When a C atom (in C3H9HfNO; bonded to 2 H, N and C) of the adsorbed product of the step (O)2Hf(NEtMe)2* + H2O → (O)2Hf(NEtMe)(OH)* + HNEtMe (earlier: Hf(NEtMe)4 binds at O-H and loses NEtMe as HNEtMe, then the grafted group loses NEtMe as HNEtMe to another O-H) on surface-hydroxylated m-HfO2(-111) (2.3 OH_t and 2.3 OH_br per nm²) (at a coverage of 0.76/nm²) is calculated with r²SCAN on r²SCAN+rVV10 geometries (remark: the product may have lower forms), the ground-state QTAIM charge of C is 0.44 e, the C Bader charge (core-hole state, incl. hole charge) is -0.73 e and the ΔN_Bader of the adsorbate (core-hole state minus ground state, overestimates charge transfer) is 0.16.